compound & system & functional & remark & result \\
\hline
SiO$_2$ (amorphous, 4.1 surface OH per nm²) & Al atom (bonded to O and 2 C, and to O of the surface) of intact adsorbed AlMe2(OiPr), θ = 0.69 nm⁻² & HSE06 ΔSCF on r²SCAN+rVV10 geometries & its lab check passed, but had no case like this; one small patch, and a learned potential made the glass; the surface is metastable, as it has a lower form; its calibration, in a metal, may not carry over; at best metastable, as a reacted form is lower & Al 2p3/2 XPS binding energy referred to the vacuum level of the surface before adsorption and calibrated to a single measured peak 79.14 eV \\
clean (0001) face of Al$_2$O$_3$ in the alpha phase & surface Al atom (bonded to 3 O, and to I of the adsorbate; 0.5 Å above the adsorbate-free surface's top heavy atom) beside reacted HfI4 (split into HfI3 (on Al and O) and I (on Al)), θ = 0.73 nm⁻² & PBEsol ΔSCF on r²SCAN+rVV10 geometries & its lab check passed, but had no case like this; its calibration, in a metal, may not carry over; other products may be lower & Al 2p3/2 XPS binding energy referred to the vacuum level of the surface before adsorption and calibrated to a single measured peak 77.68 eV \\
pristine RuAl (110) facet & surface Al atom (bonded to 6 Ru and 3 Al, and to O of the adsorbate; level with the adsorbate-free surface's top heavy atom; one of 2 alike) beside intact adsorbed acetone, θ = 1.00 nm⁻² & PBEsol ΔSCF on r²SCAN+rVV10 geometries & its lab check passed, but had no case like this; its calibration, in a metal, may not carry over & BE(Al 2p3/2) relative to the Fermi edge with single-line experimental calibration 72.30 eV \\
Ru(0001) slab with an ordered (2×2) overlayer of O adatoms in threefold hcp positions (¼ monolayer) & Al atom (bonded to 3 Cl, and to O of the surface) of intact adsorbed AlCl3, θ = 0.99 nm⁻² & r²SCAN ΔSCF on r²SCAN+rVV10 geometries & its lab check passed, but had no case like this; its calibration, in a metal, may not carry over & BE(Al 2p3/2) relative to the Fermi edge with single-line experimental calibration 74.42 eV \\